Compound & Symmetry & Case & Functional & Remark & Result & experimental value \\
\hline
phosphorus(V) sulfide & R3c, no. 161 & - & r2SCAN+rVV10 & - & magnetic moment 0.00 μB per atom & - \\
Cs$_2$SrAu$_2$Bi$_2$ & I4$_1$/amd, no. 141 & - & r2SCAN+rVV10 & - & formation energy -0.45 eV per atom & - \\
hexagonal BaTiHO$_2$ & - & spin polarization neglected & r²SCAN & - & volume 13.4 Å³ per atom & - \\
beta-tellurium(VI) oxide & - & - & AFQMC on cohesion (with the RPA's size correction) & - & cohesive energy by AFQMC 3.56 eV per atom; share of the cohesive energy that comes from correlation 70 % & - \\
CsTl$_3$In$_4$Se$_6$ & C2/m, no. 12 & - & HSE06+D3 & - & calculated least direct gap 0.67 eV; calculated band gap with spin-orbit coupling 0.60 eV; density 6.47 g/cm³; energy above competing phases 19 meV/atom & - \\
NaMoSi$_2$O$_6$ & C2/c, no. 15 & - & r²SCAN & - & volume 11.1 Å³ per atom & - \\
B2O3 & Cc & (201) surface & r²SCAN & - & surface energy 0.79 J/m² & B2O3 (phase not stated): mean surface energy = 0.096 J/m² (solid) \\
In5AlO4 & R-3m & - & r²SCAN & - & volume 16.4 Å³ per atom & - \\
GaCrMoTe$_4$ & P3m1, no. 156 & - & r2SCAN+rVV10 & - & volume 25.9 Å³ per atom & - \\
Sr$_3$SnO$_4$ & Pbcm, no. 57 & - & r²SCAN & - & magnetic moment 0.00 μB per atom & - \\
AlSi$_3$C$_3$N & R3m, no. 160 & - & r²SCAN & - & density 3.23 g/cm³; energy above competing phases 30 meV/atom; cohesive energy 6.26 eV/atom & - \\
OsGaAl & Fdd2, no. 43 & - & r²SCAN & - & volume 13.9 Å³ per atom & - \\
Ti$_5$NbNi$_4$ & P4/m, no. 83 & - & r²SCAN & - & shear modulus 56.8 GPa; Young's modulus 153 GPa & - \\
Th$_3$IrH$_4$O$_4$ & Amm2, no. 38 & - & r2SCAN+rVV10 & - & energy above competing phases 29 meV/atom; states at Fermi level 0.24 per eV per atom & - \\
Al$_2$Si$_2$O$_5$(OH)$_4$ & Cc, no. 9 & - & r2SCAN+rVV10 & - & density 2.66 g/cm³; energy above competing phases 9 meV/atom; cohesive energy 5.53 eV/atom & density = 2.589 g/cm³ (dickite) \\
CoInF$_7$ & P4/nmm, no. 129 & - & r2SCAN+U+rVV10 & - & largest atomic moment 3.21 μB; magnetisation 0.00 T; lead of parallel spins over the best other order -28 meV per magnetic atom & - \\
CoGaGe$_2$ & Cmcm, no. 63 & - & r²SCAN & - & largest atomic moment 0.53 μB; magnetisation 0.07 T; size of the spin polarisation at Fermi level 5 %; lead of parallel spins over the best other order 4 meV per magnetic atom & - \\
Cu$_5$AlO$_3$S & P1, no. 1 & - & r2SCAN+rVV10 & - & density 5.85 g/cm³; energy above competing phases 84 meV/atom; cohesive energy 4.70 eV/atom & - \\
Y$_2$Rh$_2$IrAuHg$_2$(001) & Pmmm, no. 47 & - & r2SCAN+rVV10 & - & work function 4.58 eV & - \\
FePdAl$_2$ & Pm$\bar{3}$m, no. 221 & - & r²SCAN & - & formation energy -0.56 eV per atom & - \\
Cr$_2$RuS$_5$ & P$\bar{1}$, no. 2 & - & r2SCAN+rVV10 & - & formation energy -0.89 eV per atom & - \\
NiIn$_2$GeO$_6$ & R3, no. 146 & - & r2SCAN+U & the magnetic order is undecided & magnetic moment 0.20 μB per atom & - \\
BaLa5Ir3 & C2/m & - & r²SCAN & the magnetic order is undecided & magnetic moment 0.00 μB per atom & - \\
SrW$_3$ & Pm$\bar{3}$n, no. 223 & - & r²SCAN & - & calculated band gap 0.00 eV & - \\
aurous oxide & Pn$\bar{3}$m, no. 224 & - & r2SCAN+rVV10 & - & density 13.10 g/cm³; cohesive energy 3.41 eV/atom & - \\
W$_9$Se$_{13}$S$_{17}$ & P1, no. 1 & - & r2SCAN+rVV10 & - & density 6.05 g/cm³; energy above competing phases 30 meV/atom; cohesive energy 4.77 eV/atom & - \\
ScAlSiO$_5$ & Pnma, no. 62 & - & r²SCAN & - & density 3.13 g/cm³; energy above competing phases 53 meV/atom; cohesive energy 6.66 eV/atom & - \\
Rb$_4$NaGeO$_3$(NH)(NH$_2$) & P$\bar{1}$, no. 2 & - & r²SCAN & - & formation energy -1.04 eV per atom & - \\
cesium monoantimonide & P2$_1$2$_1$2$_1$, no. 19 & - & r2SCAN+rVV10 & - & shear modulus 5 GPa; Young's modulus 14 GPa & - \\
BiGaO$_3$ & P6$_3$/mmc, no. 194 & - & DD-r2SCANH with spin-orbit coupling & - & excess of the least direct gap over the band gap by DD-r2SCANH 0.49 eV & - \\
Fe$_4$Mo$_3$O$_{14}$ & I$\bar{4}$2m, no. 121 & - & r2SCAN+U & - & magnetisation with spins free to turn 0.25 T; lead of the lowest order, collinear or not, over parallel spins 164 meV per magnetic atom & - \\
BiTiSiO$_5$ & Pna2$_1$, no. 33 & spin polarization neglected & r2SCAN+U+rVV10 & - & density 5.54 g/cm³ & - \\